Simulation summary

1. second intermediate in the aqueous cleavage of the Ge-O bond of Ge(OH)3-OH by water, 3 further explicit waters, in pure water, associative path; at this point: adduct: B3LYP-D4/C-PCM Ge-O distance (bond to the leaving group) 1.835 Å